DFT results

r2SCAN meta-GGA predicts that a freestanding 0.65-nm-thick (11-20)-oriented thin film of molybdenum phosphide (MoP) (P-6m2) (4 layers of atoms, upper face decorated with ordered chlorine adatoms at an areal density of 5.6 nm⁻²) (remark: not checked against measurements; magnetic here, unlike the bulk, perhaps spuriously; the adsorbed atoms are so close that they probably repel and overlap) has an energy of adsorption per chlorine atom from 1/2 Cl2, negative when bound, neglecting zero-point vibrations of -2.69 eV.